Simulation summary

DSH+SOC predicts that C10H10F6ClN2P (C2/m) has a calculated bandgap of 7.6 eV.